Computed values

At the HSE06 on r²SCAN+rVV10 geometries level, SrTiO3 in the perovskite structure with 1 H_i and 1 Ti-site In per 8 f.u. (minimum-energy configuration among those examined, symmetry P1, at zero applied stress) (remark: not checked against measurements) shows a computed band gap of 3.57 eV.
According to r²SCAN+rVV10, antipolar orthorhombic ZrO2 (Pbca) with 6.25% of the cations replaced by Sc and 3.12% of the anions by F (cell and ions relaxed to zero stress, single Zr30Sc2O62F2 SQS cell) (remark: not checked against measurements) has a computed band gap (counting any defect levels) of 4.34 eV.
According to r²SCAN+rVV10, vacancy-compensated Ni-doped HfO2 (monoclinic, P21/c) with 3.12% Ni on cation sites and 1.56% vacancies on O sites (cell and ions relaxed to zero stress, single Hf31NiO63 SQS cell) (remark: not checked against measurements) has a computed band gap (counting any defect levels) of 2.37 eV.
According to LDA, vacancy-compensated Sc-doped HfO2 (monoclinic, P21/c) with 6.25% Sc on cation sites and 1.56% vacancies on O sites (polar-phase (001) in-plane lattice, ε∥ = -3%, this phase in its lowest-energy epitaxial orientation, single quasirandom Hf30Sc2O63 supercell) (remark: not checked against measurements) has a computed band gap (counting any defect levels) of 3.56 eV.